Computed values

chalcopyrite silver aluminum sulfide
functional: HSE06 hybrid DFT
bulk modulus: 67 GPa

intermetallic YNi2Zn4 (0 0 1) surface in P42/mnm, 8.0 Å thick film
functional: DFT-LDA
work function: 4.05 eV

Cu2InBi2Se2O4 in I4/mmm, Ge substituting for In, 1 in 4
functional: r2SCAN+rVV10
energy of substitution: 1.31 eV

intermetallic TaPt6Al in P4/mmm
functional: r2SCAN meta-GGA
unit-cell edge length a: 3.940 Å
c: 7.841 Å

HfIrAl5 in P4/mmm, Ti substituting for Hf, 1 in 4
functional: HISS
DOS near E_F (about ±0.4 eV): 0.253 states/eV per atom

hafnium disilicide in C2/c, palladium substitutional on silicon (PdSi) (next to 4 Hf and 4 Si), site fraction 1/20
functional: GGA-PBEsol
DOS near E_F (about ±0.4 eV): 0.252 states/eV per atom

AgP2VS6, two-dimensional structure
functional: TM
remark: not the ground state
DOS near E_F (about ±0.4 eV): 0.232 states/eV per atom
spin polarization near the Fermi level: 44.42 %
largest atomic spin magnetic moment: 1.697 μB

gadolinium ruthenium boride GdRu2B2 in Fddd, (0 1 0) facet, 6.7 Å thick film
functional: GGA-PBEsol
specific surface energy: 2.27 J/m²

Au3Sb2 in Ibam, (010) surface, 5.7 Å film
functional: HSE06 hybrid DFT
computed VBM–CBM gap: 0.00 eV

vanadium tin oxide VSnO2 in R-3m, (11-20) facet, 4.6 Å thick film
functional: GGA-PBEsol
specific surface energy: 1.02 J/m²

Cu3NbS2Te2 in Cmm2, oxygen substitutional on sulfur (OS), site fraction 1/8
functional: r2SCAN+rVV10
energy of substitution: -0.60 eV

L12 Au3Cu, tantalum substitutional on copper (TaCu), site fraction 1/8
functional: HSE06 hybrid DFT
energy of substitution: 1.17 eV

cesium rhenium fluoride CsReF6 in R-3, bromine substitutional on fluorine (BrF), site fraction 1/18
functional: HSE06 hybrid DFT
computed energy separation between the highest filled and lowest empty states: 1.711 eV
net spin magnetization integrated over the cell: 6 μB
largest atomic spin magnetic moment: 1.727 μB

Ag2GeS3 in Cc
functional: r2SCAN meta-GGA
enthalpy of formation: -0.31 eV per atom
measured: Ag2GeS3 (Cmc21): formation enthalpy = -198 kJ/mol (298 K, EMF)

barium zirconium titanium nitride Ba2ZrTiN4 in P4mm, oxygen substitutional on nitrogen (ON) (next to 1 Zr), site fraction 1/16
functional: WC
remark: doubtful
net spin magnetization integrated over the cell: 0.352 μB
largest atomic spin magnetic moment: 0.054 μB

Hf3ZrS2Se6 in P3m1, bromine substitutional on sulfur (BrS) (site 1 of 2), site fraction 1/8
functional: r2SCAN+rVV10
energy of substitution: 0.49 eV